Calculated properties

| Crystal | Theory | Minimum distance across the interface d_min [Å] | Interface dipole potential [eV] |
|---|---|---|---|
| P-3m1 PtSe2(0001) on P63mc GaN(10-10), fit 3 | r²SCAN+rVV10 | 2.17 | -0.0455 |